Simulation summary

| formula | symmetry | case | method | remark | result |
|---|---|---|---|---|---|
| Cd2Be2STe3 | #156 | - | r2SCAN+SOC | - | computed smallest direct gap 0.612 eV |
| Ga4AlP4As | #119 | - | GFN1-xTB (tight binding) | without LO-TO splitting | highest zone-center phonon 390 cm⁻¹ |
| Au3VTe4 | P-43m | - | DFT-LDA | - | formation energy -0.10 eV per atom |
| Ta5Cu | Cmmm | - | HISS | - | density of states within about 0.2 eV of the Fermi level 0.872 states/eV per atom |
| NbPtSi2 | #129 | using the NbNiSi2 cell parameters | GGA-PBEsol | - | lowest optical phonon at the zone centre (negative if imaginary) 41.25 cm⁻¹ |
| Ba3P2O8 | R-3m | - | r²SCAN | - | static dielectric constant 13.7 |
| SrMgPt2Al | I-4m2 | - | DFT-LDA | - | formation energy -0.89 eV per atom |
| VAu | P4/nmm | on the lattice of TiAu | TM | doubtful | mean Fermi velocity 2.925 10⁵ m/s |
| In5As4Sb | #119 | uniaxial strain ε = +2.4% along [001] | GFN1-xTB (tight binding) | - | lowest optical phonon at the zone centre (negative if imaginary) -25.87 cm⁻¹ |
| Al4NSb3 | #121 | uniaxial strain ε = +1.5% along [110] | HSE | - | computed band gap 0.50 eV |
| BaFeRuO6 | #149 | - | GGA-PBEsol | doubtful | formation energy -1.61 eV per atom |
| SrAu2GeS2Se2 | #5 | - | PET-OMat-S (machine-learned potential) | - | lowest optical phonon at the zone centre (negative if imaginary) 32.89 cm⁻¹ |